DFT results

compound & case & method & remark & base-10 logarithm of the per-site forward rate constant in s⁻¹ at 200 °C and unit coverages & base-10 logarithm of the per-site forward rate constant in s⁻¹ at 300 °C and unit coverages & base-10 logarithm of the per-site forward rate constant in s⁻¹ at 400 °C and unit coverages & log10 of the reverse reaction rate per site in s⁻¹ at unit coverages and 300 °C \\
\hline
reaction of Ru(acac)3* with O* on Ru(10-11) to give Ru(CH3C(O)CHC(CH2)O)(acac)2* and OH* & acac: acetylacetonate & harmonic transition-state theory on RPBE//rev-vdW-DF2 & close to its periodic image, so may depend on the cell's size; the barrier may be too low, as DFT didn't follow the whole path & 4.0 & 5.5 & 6.6 & 5.4 \\